Computed values

Formula	Symmetry	Case	Functional	Remark	Substitution energy [eV]
A15 V3Ir	Pm-3n	Ge substituting for Ir, 1 in 8	r2SCAN	-	0.9
Ca₄MgAu	F-43m, no. 216	Ag_Mg defect, 1 in 4	r2SCAN	-	-0.1
NiAs-type BaO	P6₃/mmc, no. 194	Ca_Ba defect, 1 in 18	PBEsol	-	-0.1
Pt4SSe7	P3m1	Rh substituting for Pt (site 4 of 4), 1 in 12	optB88-vdW	doubtful: it includes the strain energy of another functional's geometry	-0.1
TlInBr₃	R3, no. 146	Hg_In defect (site 2 of 2), 1 in 6	PBEsol	-	1.3
Sr₂Ca₆Ir	Fm-3m, no. 225	Pt_Ir defect, 1 in 4	r²SCAN+SOC	doubtful: it includes the strain energy of another functional's geometry	-1.2
Sr3Al3Ge2SbO14	P321	Na substituting for Sr, 1 in 6	optB88-vdW	doubtful: it includes the strain energy of another functional's geometry	5.7
rock-salt InAs	Fm-3m	N substituting for As, 1 in 16	PBEsol	doubtful	1.3
NbW₆Mo	Cmmm, no. 65	Ta_Nb defect, 1 in 4	PET-MAD-S 1.6 (machine-learned potential)	-	-0.1
Hg₅O₄Br₂	Ibam, no. 72	In_Hg defect (site 1 of 3), 1 in 20	r2SCAN	doubtful: two programs disagree under PBEsol	-2.6
In₂Ga₄AsSb₅	P3m1, no. 156	Bi_Sb defect (site 3 of 5), 1 in 15	PBEsol	-	0.4
TaAs	I4₁md, no. 109	Si_As defect, 1 in 18	PET-OMat-S (machine-learned potential)	-	0.6